DFT results

With PBE, we obtain for monoclinic Hf₄Zr₂C₃N₃ in No. 8 (biaxial ε∥ = -2.4%, (010) plane) an average DOS within approximately ±0.4 eV of the Fermi level of 0.228 states/eV per atom, an E_strain of 24.58 meV atom⁻¹ and a ⟨σ∥⟩ (tension positive) of -13.78 GPa.
With PBEsol, we obtain for orthorhombic ordered Ta₀.₅Nb₀.₅MoNi₆ in No. 25 (biaxial ε∥ = -0.75%, (001) plane) an average DOS within approximately ±0.4 eV of the Fermi level of 0.674 states/eV per atom.
With PBE, we obtain for Pd2NBr in P42 an average DOS within approximately ±0.4 eV of the Fermi level of 0.605 states/eV per atom.
With r2SCAN, we obtain for NiAs-type CrSb (starting from the orthorhombic Pnma phase) an average DOS within approximately ±0.4 eV of the Fermi level of 0.413 states/eV per atom, a spin polarization ratio near the Fermi energy of 64.15 % and a maximum site-projected spin moment of 3.332 Bohr magnetons. In the lab, CrSb (P63/mmc) shows an ordered moment of 2.84 μB (for Cr, 290 K).
With PBEsol, we obtain for cubic CuCo₂S₄ in No. 227 an average DOS within approximately ±0.4 eV of the Fermi level of 0.483 states/eV per atom.
Calculations on orthorhombic NbBi₂O₆ in No. 61 (at p = 10 GPa) with r2SCAN yield an average DOS within approximately ±0.4 eV of the Fermi level of 0.366 states/eV per atom.
Calculations on monoclinic NbPt₃S₆Se₂ in No. 10 with r²SCAN+rVV10 (remark: doubtful) yield an average DOS within approximately ±0.4 eV of the Fermi level of 0.332 states/eV per atom.
Calculations on trigonal ordered TaWSe₂.₅Te₁.₅ in No. 156 with rev-vdW-DF2 yield an average DOS within approximately ±0.4 eV of the Fermi level of 0.414 states/eV per atom.
Calculations on Heusler Ni₂CuSn with PBEsol yield an average DOS within approximately ±0.4 eV of the Fermi level of 0.582 states/eV per atom.
With PBE, we obtain for tetragonal Nb₃P in No. 121 (cell parameters taken from Mo₃P) an average DOS within approximately ±0.4 eV of the Fermi level of 0.761 states/eV per atom.
With WC, we obtain for hexagonal TiCo₆Ge₆ in No. 191 an average DOS within approximately ±0.4 eV of the Fermi level of 0.754 states/eV per atom.
Calculations on tetragonal IrAgCuAl₉ in No. 99 (+2.25% biaxial strain in (001), no Poisson relaxation) with PBEsol+SOC yield an average DOS within approximately ±0.4 eV of the Fermi level of 0.356 states/eV per atom.